First-principles data

Compound & Space group & System & Theory & Remark & Result \\
\hline
ScTaAl$_{2}$ & #31 & -2% biaxial strain in the (001) plane & DFT (PBE) & - & calculated E$_{g}$ 0.00 eV \\
beta-MnO2 & P42/mnm & -0.5% biaxial strain in the (001) plane & DFT-LDA & - & net magnetization 0.00 μ_B/atom \\
cubic double perovskite MgSr$_{2}$TeO$_{6}$ & - & - & TPSS & - & m$_{e}$* 0.36 m_0 \\
WSeTe & - & two-dimensional crystal, +2.4% biaxial strain in its plane & DFT (PBE) & doubtful & E$_{vac}$ − E$_{VBM}$ 5.32 eV \\
hcp copper & - & -1% biaxial strain in the (0001) plane & DFT (PBEsol) & without LO-TO splitting & ω$_{max}$(Γ) 255 1/cm \\
lanthanum nitride & #225 & on the lattice of TmN & WC & - & density of states N(E) averaged over approximately E$_{F}$ ± 0.2 eV 0.371 states/eV per atom \\
Ge$_{2}$PBr & - & two-dimensional crystal & HSE03 & - & calculated E$_{g}$ 1.52 eV \\
ScBN$_{2}$ & #160 & - & r²SCAN+SOC & doubtful & orientationally averaged effective hole mass (harmonic average) 0.723 m_0 \\